Calculated properties

| crystal | symmetry | system | theory | atomic volume [Å³/atom] |
|---|---|---|---|---|
| ytterbium(II) fluoride | P4<sub>2</sub>/mnm, no. 136 | non-spin-polarized | DFT (r2SCAN) | 16.9 |
| Al<sub>5</sub>As<sub>3</sub>S<sub>3</sub> | Cm, no. 8 | - | r²SCAN+rVV10 | 22.5 |
| BaCaSn | Pnma, no. 62 | - | DFT (r2SCAN) | 38.1 |
| ZrFe<sub>3</sub>Si<sub>2</sub> | P6/mmm, no. 191 | non-spin-polarized | DFT (r2SCAN) | 12.7 |
| Pr<sub>2</sub>MgGeO<sub>6</sub> | P2<sub>1</sub>/c, no. 14 | - | hybrid DFT (HSE06) | 11.6 |
| wurtz-stannite Cu<sub>2</sub>HgSiSe<sub>4</sub> | - | - | DFT (r2SCAN) | 22.5 |
| Sc<sub>3</sub>Ga<sub>5</sub>O<sub>12</sub> | Ia-3d, no. 230 | - | hybrid DFT (HSE06) | 10.7 |
| indium monoxide | Pm-3m, no. 221 | - | DFT (r2SCAN) | 13.8 |
| TaRu<sub>4</sub>Ga<sub>3</sub> | I4/mmm, no. 139 | - | DFT (r2SCAN) | 14.0 |
| CuSn<sub>2</sub>Sb<sub>3</sub> | P3m1, no. 156 | - | r²SCAN+rVV10 | 27.5 |
| Fe<sub>5</sub>Al<sub>4</sub>Si | R-3m, no. 166 | - | revTPSS | 11.2 |
| Sc<sub>3</sub>C | R-3m, no. 166 | - | DFT (r2SCAN) | 20.0 |